Formula	Case	Theory	Remark	Initial-state In 1s binding-energy shift (relative to its element's mean in the defect-free film) [eV]	Initial-state In 1s binding-energy shift (relative to the same atom without the defect) [eV]
reduced-density amorphous InGaZnO$_4$ (ρ = 5.53 g cm⁻³)	In atom (bonded to 5 O; 2.52 Å from the defect) at an O vacancy holding one H (charge +1; as H on metal; the missing O was bonded to 1 In and 2 Zn; nearest metals Zn at 1.5 Å, Zn at 1.6 Å, In at 2.5 Å, Ga at 2.9 Å and Zn at 3.4 Å)	r2SCAN	not checked against measurements; a learned potential made the glass; without the cell's charged background, about 0.2 eV higher per unit of positive charge; with the core hole its sign may differ	0.10	0.32